Computed values

Crystal & Space group & System & Theory & Result & lab value \\
\hline
trigonal Ca$_{3}$Co$_{2}$Al$_{4}$Si$_{7}$ & P$\bar{3}$m1, trigonal & - & r2SCAN & mass density 3.06 g/cm³; atomization energy per atom 4.31 eV atom⁻¹; density of states at the Fermi energy 0.258 per eV per atom & - \\
Ru2DyCP & Cmcm, No. 63 & (112) slab & RPBE & RPBE adsorption energy of H -0.66 eV; ΔE$_{ads}$(CH$_{3}$) at the RPBE level 0.48 eV; H adsorption energy minus CH$_{3}$ adsorption energy (RPBE) -1.14 eV & - \\
L10 PtCd(110) surface & - & - & PBE & electron work function 4.39 eV & - \\
MoTe2, doped with 10^20.32 cm⁻³ Nb, grown at 800 °C with anion share 0.85 & - & - & our DFT code (r2SCAN) & log10 p (cm^-3) 20.32; acceptor ionization energy 0.0649 eV; log₁₀(solubility/cm⁻³) 20.71; supersaturation of the dopant -0.171 eV & - \\
tetragonal LiPt$_{4}$Ga$_{3}$ & P4/mmm, tetragonal & - & PBE & formation enthalpy -0.63 eV atom⁻¹ & - \\
L21 Rh$_{2}$MnPb & - & - & r2SCAN & formation enthalpy -0.28 eV atom⁻¹ & - \\
cubic Sc$_{4}$Ru$_{7}$Ge$_{6}$(100) surface & Im$\bar{3}$m, cubic & - & r2SCAN & surface energy γ 2.03 J/m² & - \\
orthorhombic DyNiC$_{2}$(111) surface & Amm2, orthorhombic & - & RPBE & RPBE adsorption energy of N -0.76 eV & - \\
TlGeF7 & P2/m & - & r2SCAN+rVV10 & mass density 5.80 g/cm³; atomization energy per atom 3.73 eV atom⁻¹ & - \\
hexagonal HfPtAl & P$\bar{6}$2m, hexagonal & - & r2SCAN & formation enthalpy -1.11 eV atom⁻¹ & - \\
tetragonal HfZrSe(001) surface & P4/nmm, tetragonal & - & r2SCAN+rVV10 & surface energy γ 0.41 J/m² & - \\
rhombohedral barium carbonate & R3m, rhombohedral & - & r2SCAN & theoretical band gap 5.20 eV & - \\
tetragonal LaNiGe & P4/nmm, tetragonal & - & r2SCAN & formation enthalpy -0.71 eV atom⁻¹ & - \\
tetragonal LuFe$_{2}$Si$_{2}$(001) surface & I4/mmm, tetragonal & - & RPBE & non-dissociative NH$_{3}$ adsorption energy with the RPBE functional -0.73 eV & - \\
TiC on 1.8 nm HfO2 and 0.4 nm SiO2, cap plane with 1 Al, oxygen plane with 2 N, contact plane with 4 Hf & - & - & PBE & interfacial work of separation 7.41 J/m² & - \\
rhombohedral sodium hexachloroplumbate & R$\bar{3}$, rhombohedral & - & r2SCAN+rVV10 & formation enthalpy -1.47 eV atom⁻¹ & - \\
tetragonal LiAg$_{2}$TaS$_{4}$ & I$\bar{4}$2m, tetragonal & - & HSE06 & theoretical band gap 2.66 eV & - \\
rock-salt europium sulfide & Fm$\bar{3}$m, cubic & - & HSE06 & theoretical band gap 0.75 eV & optical gap 1.64 eV (298 K, absorption edge, optical absorption) \\
orthorhombic OsPtSi(212) surface & Pnma, orthorhombic & - & r2SCAN & surface energy γ 2.15 J/m² & - \\
cubic actinium nitride & Fm$\bar{3}$m, cubic & - & r2SCAN & net magnetic moment μ 0.00 μB/atom & - \\
orthorhombic YSBr & Pmmn, orthorhombic & - & rev-vdW-DF2 & formation enthalpy -2.10 eV atom⁻¹ & - \\
CF$_{3}$PH$_{2}$ at a Ge dimer site on +2%-strained Si(100) & - & - & PySCF (PBE-D3) & molecular adsorption energy (positive if bound) 0.734 eV; hydrogen transfer barrier 0.425 eV; binding energy of the dissociated molecule 2.00 eV; stabilization of the dissociated state relative to the intact adsorbate 1.26 eV & - \\
SiMe(tBu)2(OMe), 200 °C & - & - & B3LYP-D3(BJ) & transition-state energy on oxide 1.13 eV; ΔE$_{rxn}$ on oxide -0.45 eV & - \\
cubic ordered CuI$_{0.75}$Cl$_{0.25}$ & P$\bar{4}$3m, cubic & - & r2SCAN+rVV10 & volume per atom 24.7 Å3/atom & - \\